Simulation summary

- TiN(100) (clean surface), surface Ti atom (bonded to H and 5 N; 0.1 Å above the adsorbate-free surface's top heavy atom) beside reacted EtCOOH (split into C3H5O2 (on Ti) and H (on Ti)), coverage 0.86 per nm²: r2SCAN ΔSCF on r2SCAN+rVV10 geometries (remark: its lab check passed, but had no case like this; its calibration, in a metal, may not carry over; other products may be lower) Fermi-referenced Ti 2p3/2 XPS binding energy calibrated to a single measured peak 455.03 eV
- fluorinated β-Ga2O3(010), with 11.6 F per nm², ligand transfer F* + AlCl(CH3)2 → Cl* + AlF(CH3)2, which hands Cl to a top Ga atom (originally bonded to 3 F and 2 O; already with 1 Cl in place of as many F), 1.37 nm² cell: r2SCAN+rVV10 (remark: the surface is metastable, as it has a lower form) transition-state Bader charge of the reacting Ga atom 1.99 e, transition-state Bader charge of the reacting F atom -0.85 e, transition-state Bader charge of the reacting Al atom 2.43 e, transition-state Bader charge of the reacting Cl atom -0.63 e
- gas-phase ion-pair formation e⁻ + TaF5(thf) → TaF4(thf)⁺ + F⁻ + e⁻, thf: tetrahydrofuran: r2SCAN-D4//ωB97X-D3(BJ) (remark: not checked against measurements) thermochemical onset at 0 K 9.02 eV
- CH2C(a) → CHC(a) + H(a) on the Mo(111) facet: RPBE//rev-vdW-DF2 (remark: not checked against measurements) reaction energy relative to isolated adsorbed species, without coadsorbate interactions -0.49 eV
- a-InGaZnO4 (low density, 5.24 g/cc), Ga atom (with a share of the trapped electrons; neighbours O at 1.87, 1.87 and 1.93 Å; nearest metal Zn at 2.32 Å; 3.42 Å from the defect) at an O vacancy holding one H (charge -1; as H on metal; the missing O was bonded to 1 In and 2 Zn; nearest metals Zn at 1.9 Å, In at 2.4 Å, Zn at 2.8 Å, Ga at 3.2 Å and Ga at 3.4 Å): r2SCAN ΔSCF (remark: not checked against measurements; a learned potential made the glass; metals trap two of the electrons, and in HSE06 such forms are almost never as stable as charge +1; without the cell's charged background, about 0.2 eV higher per unit of positive charge) Ga 2p core-level binding energy shift relative to the Ga average in the defect-free film -0.80 eV
- intermetallic IrIn3 (space group P4_2/mnm, tetragonal), r2SCAN structure: HSE06 product of bulk resistivity and electron mean free path for current along a, with constant mean free path 54.0 ×10⁻¹⁶ Ω m², ρ₀λ product along c (constant mean free path approximation) 44.4 ×10⁻¹⁶ Ω m², ρ·λ (constant-MFP model, with ρ taken as 3/Tr σ) 50.4 ×10⁻¹⁶ Ω m²
- freestanding (001)-oriented HfO2 thin film 6 cation layers thick, cut from the ferroelectric orthorhombic Pca2_1 phase, polar axis c, 1×2 cell, with 3 × (OH⁻ added on the positive face and H⁺ added on the negative face) per 52 Å² cell: r2SCAN+rVV10 (remark: not checked against measurements; sensitive to the arrangement of H; the k-mesh can miss a band edge) electron affinity of the P+ face measured from the bulk EC 2.45 eV, electron affinity from the bulk CBM at the negative polar surface 1.71 eV
- C (carbon) (space group Fd-3m, cubic), substitutional Mo, neutral, 2 unpaired electrons: PBEsol (partly with r2SCAN force constants) + T-matrix and Boltzmann transport (remark: the same calculation in r2SCAN missed its lab check; leaves out scattering by the defect's spin or reorientation; from a small supercell, whose images affect the defect strongly) lattice thermal conductivity at 300 K for a defect concentration of 1 × 10¹⁷ cm⁻³ 2290 W/(m·K), lattice thermal conductivity at 300 K for a defect concentration of 1 × 10¹⁸ cm⁻³ 2130 W/(m·K), lattice thermal conductivity at 300 K for a defect concentration of 1 × 10¹⁹ cm⁻³ 1440 W/(m·K), lattice thermal conductivity (LTC) with 1 × 10^20 defects/cm^3 at T = 300 K 466 W/(m·K)